| compound | symmetry | case | theory | remark | result |
|---|---|---|---|---|---|
| NiPt2Ge2 | P4/mbm | at 5 GPa | PBEsol | - | volume 14 Å³/atom |
| BaCeFe2O6 | P4/mmm | - | r2SCAN | doubtful | net moment 0.9 μB/atom |
| ScZn$_{2}$SbO$_{6}$ | R3 | - | PBEsol | - | lattice constant a 5.236 Å; lattice constant c 14.04 Å; density 5.880 g/cm³; mean distance to the nearest neighbour 1.997 Å |
| orthorhombic Al$_{2}$W$_{3}$O$_{12}$ | - | - | CHGNet 0.3.0 (machine-learned potential) | - | volume 16 Å³/atom |
| Cs$_{4}$RbAuO$_{2}$Se | P4/mmm | - | PBEsol | - | volume 35 Å³/atom |
| Ta$_{2}$Mn$_{4}$FeIr | Pm | - | r2SCAN | not the ground state | density of states within about 0.2 eV of the Fermi level 0.721 states/eV per atom; spin polarisation near the Fermi level -19.30 %; largest spin moment on one atom 3.545 μB |
| Zr$_{3}$N | P6$_{3}$22 | - | PBEsol | - | elastic constant C44 64.06 GPa; Poisson's ratio (Hill average) 0.307; longitudinal speed of sound in a polycrystal 5.808 km/s; transverse speed of sound in a polycrystal 3.065 km/s; elastic Debye temperature 391.1 K |
| MnNiZn$_{2}$ | I4/mmm | under 3 GPa | HISS | doubtful: it relaxed to a cell whose proportions differ from the given one's by over 8% | net moment 1.2 μB/atom |